## LuBO3 (lutetium orthoborate) (space group P-62c), (10-10) facet
DFT (r2SCAN) results
surface energy per unit area: 1.3 J m-2

## PbLa4Ti4O15 (space group P-3c1)
DFT-PBEsol results
remark: without LO-TO splitting
highest phonon wavenumber at q = 0 (without LO–TO splitting): 761 cm⁻¹

## Sn4Si2Se3S5 (10-2) (space group P1)
r2SCAN+rVV10 results
remark: perhaps lowered by a distortion
surface energy per unit area: 0.3 J m-2

## Hf4BN3 (space group Pm-3m), spin-orbit: if heavy
Ziman's formula (on r2SCAN's electron-phonon coupling, with PBEsol's spin-orbit correction) results
(1/ρ)(dρ/dT) of the phonon-limited resistivity at 300 K in r2SCAN with any SOC correction: 0.426 % per K

## Cs2AuPO4 (space group C2/m)
DFT (r2SCAN) results
magnetization M: 0.0 μ_B/atom

## Ca4RhV3O12 (space group P-1)
r2SCAN+U results
volume per atom: 11 Å³ per atom

## LiPr2FeO6 (10-1) (space group P2_1/c)
DFT (r2SCAN) results
surface energy per unit area: 1.2 J m-2

## HgAsP (111) (space group P4_12_12)
DFT (r2SCAN) results
remark: may be polar
surface energy per unit area: 0.5 J m-2

## CaScC (space group R3m)
DFT (r2SCAN) results
calculated density: 2.41 g cm⁻³
energy relative to the most stable decomposition products: 209 meV atom⁻¹
atomization energy per atom: 4.78 eV per atom
electronic density of states at the Fermi level N(EF): 0.38 per eV per atom

## Li2In4AlAs3Se4 (space group C2)
r2SCAN+rVV10 results
B0: 46 GPa

## LiCu2AlS4 (space group I-4)
DFT (r2SCAN) results
remark: the magnetic order is undecided
largest local moment: 0.25 Bohr magnetons
magnetization: 0.09 T
Fermi-level spin polarization magnitude: 1 %
E(lowest non-FM order) − E(FM): 0.0 meV per magnetic atom

## CsBr2Cl5 (space group P-1), (1-12) surface
r2SCAN+rVV10 results
surface energy per unit area: 0.2 J m-2

## Li2C2O4 (dilithium oxalate) (space group P2_1/c)
DFT (r2SCAN) results
rigidity modulus: 31 GPa
Young's modulus: 79 GPa

## Cu2CdSiO4 (space group I-42m)
DFT (r2SCAN) results
calculated density: 5.75 g cm⁻³
energy relative to the most stable decomposition products: 177 meV atom⁻¹
atomization energy per atom: 4.60 eV per atom
electronic density of states at the Fermi level N(EF): 0.30 per eV per atom

## CsLiBe2I3BrCl2 (space group P1), wavelength: 1064
at 1064 nm, r2SCAN carried to HSE06's gap by Miller's rule results
maximum phase-matched effective nonlinear coefficient at 1064 nm: 1.28 pm/V
nonlinear optical figure of merit d²/n³ for phase matching at 1064 nm: 0.29 pm²/V²
Kurtz–Perry effective NLO coefficient dKP at a fundamental wavelength of 1064 nm: 1.75 pm/V
largest nonlinear optical coefficient d at 1064 nm with all waves polarised in the same direction: 3.69 pm/V

## YSc2Ti3B12 (space group P6/mmm)
DFT (r2SCAN) results
r2SCAN resistivity of a square wire of width 8 nm at 300 K, including any spin-orbit correction: 18.6 μΩ-cm
r2SCAN Drude scattering time τ of electrons at 300 K, including any SOC correction: 22.3 fs
resistivity due to phonon scattering at 77 K, calculated with Ziman's formula: 0.25 μΩ-cm
r2SCAN plasma energy including any spin-orbit correction: 5.19 eV
(1/ρ)(dρ/dT) of the phonon-limited resistivity at 300 K in r2SCAN with any SOC correction: 0.540 % per K
resistivity anisotropy ρ_max/ρ_min (r2SCAN, with any spin-orbit correction): 1.27

## Ta3Nb3V2Ir8Ge8 (space group Pmm2)
Meep, on r2SCAN with the gap of HSE06 results
extinction ratio of the wire grid at 365 nm: 52.9 dB
WGP transmittance at 365 nm: 55 %

## Bi2S3 (bismuth sulphide) (space group C2/m)
hybrid DFT (HSE06) results
assured electron density-of-states effective mass (HSE06): 0.82 m0
smallest HSE06 direct gap between the first and second conduction bands near the band edge (up to 5 eV): 0.58 eV
in-plane averaged me* (HSE06): 0.27 m0

## wurtzite aluminum monophosphide (space group P6_3mc)
r2SCAN+rVV10 results
calculated density: 2.35 g cm⁻³
energy relative to the most stable decomposition products: 5 meV atom⁻¹
atomization energy per atom: 4.37 eV per atom
experimental value: AlP (F-43m): cohesive energy 193 kcal/mol; AlP (zincblende, F-43m): density 2.401 g/cm³

## BaZnOSe (space group R3m)
rev-vdW-DF2 results
calculated density: 5.31 g cm⁻³
energy relative to the most stable decomposition products: 16 meV atom⁻¹

## Cs4Ba3Bi(CO3)4SeF3 (010) (space group Pm)
r2SCAN+rVV10 results
surface energy per unit area: 0.3 J m-2

## VCoB3 (space group Cmcm)
r2SCAN, from the Fermi surface results
average plasma frequency ωp: 3.63 eV

## InAs2O6 (space group P-31m)
r2SCAN+rVV10, from the Fermi surface results
average plasma frequency ωp: 2.72 eV

## Sc2BeB3 (space group P6/mmm), spin-orbit: if heavy
DFT (r2SCAN) results
r2SCAN electron-phonon resistivity at 300 K in the lowest-resistivity direction, including any SOC correction: 20.18 μΩ-cm
resistivity anisotropy ρ_max/ρ_min (r2SCAN, with any spin-orbit correction): 1.09
phonon-limited resistivity at 77 K from the Ziman formula (r2SCAN, including any spin-orbit correction): 1.01 μΩ-cm
phonon-limited temperature coefficient of resistivity α (300 K): 0.501 % per K
r2SCAN Drude scattering time τ of electrons at 300 K, including any SOC correction: 12.4 fs
r2SCAN plasma energy including any spin-orbit correction: 4.36 eV